Computed values

Compound	Space group	Case	Method	Remark	Result
monoclinic CuAgCdGeS₂Te₂	C2	-	r2SCAN	-	mean Ge-site bond distance (CN = 2) 2.290 Å
rhombohedral HfS₂	R-3m	at a pressure of 1 GPa	HSE06+D3	-	softest optical mode frequency at q = 0 (negative if unstable) 161.1 cm⁻¹
tetragonal La₂Co₂AlSi	P4mm	-	PBEsol	-	softest optical mode frequency at q = 0 (negative if unstable) 91.08 cm⁻¹
Rb2SF4Cl2	I4/m	-	GW (G0W0@r²SCAN)	-	computed band-gap energy 4.62 eV
rhombohedral Hf₃S	R-3c	-	HSE06	-	V/N 20.8 A^3/atom
NbCo4Al5	P4/mmm	-	r2SCAN	-	crystal density 6.255 g cm⁻³; average nearest-neighbor distance 2.486 Å; a 2.831 Å; length of lattice vector c 15.35 Å; mean Co-site bond distance (CN = 8) 2.450 Å
trigonal LaPtBiO₆	P312	-	PBEsol	doubtful	directionally averaged hole effective mass (harmonic mean) 1.904 m₀
orthorhombic IrNiSi₂	Pmc2₁	-	MACE-MPA-0 (machine-learned potential)	-	V/N 13.3 A^3/atom
trigonal Hf₂NbSe₂Te₄	P3m1	+1.5% uniaxial strain parallel to [11-20]	LDA	-	V/N 25.6 A^3/atom
rhombohedral Cd₄Zn₃S₆Se	R3m	at a pressure of 1 GPa	HSE06	-	a 4.011 Å; length of lattice vector c 69.77 Å; crystal density 4.700 g cm⁻³; average nearest-neighbor distance 2.434 Å; minimum first-shell distance around Zn 2.330 Å; maximum first-shell bond length around zinc 2.445 Å
orthorhombic LiAsCO	Cmcm	-	LDA	-	E_form -0.48 eV per atom
LaPt2Sn	R-3m	on the lattice of LaPt2Ga	HSE06	-	DOS within ~0.2 eV of EF 0.482 states/eV per atom; average Fermi velocity 6.902 10⁵ m/s
rhombohedral NaScSeTe	R3m	-	vdW-DF-C09	-	elastic constant C13 23.65 GPa; elastic constant C33 61.80 GPa; elastic constant C44 26.44 GPa; isotropic Poisson ratio (VRH) 0.229; vL (polycrystal) 4.161 km/s; polycrystalline shear wave velocity 2.467 km/s
tetragonal Hf₂TiInC	P4/mmm	-	HSE06	without LO-TO splitting	highest optical phonon frequency at Γ 617 cm⁻¹
rhombohedral SnGe₄SSe₄	R3m	-	PET-OMat-S (machine-learned potential)	-	E_form -0.26 eV per atom
MgPtPdSi	Pmmm	on the lattice of MgPtPdGe	PBEsol+DMFT	-	largest persistent d-electron local moment in the paramagnet 0.014 Bohr magnetons; maximum equal-time d-shell moment 0.642 Bohr magnetons; quasiparticle mass enhancement 1.006